Calculated properties

When a shorted metal-ferroelectric-metal structure of Pca2_1 Hf₀.₅Zr₀.₅O₂(001) with W(110) as top and bottom electrodes (8 cation planes thick, ordered alloy, bcc W strained to fit the film, abrupt single-domain model, polarization counted from cubic fluorite, with V in place of all the outermost cations and 1/2 O added for each outermost cation at its top interface, polarized away from the top interface, at the interface that the polarization points toward) is calculated with r²SCAN+rVV10 (remark: not checked against measurements), the areal density of contacts from the film's Hf to the electrode's W is 15.1 per nm², the shortest length of contacts from the film's Hf to the electrode's W is 2.86 Å and the mean length of contacts from the film's Hf to the electrode's W is 3.31 Å.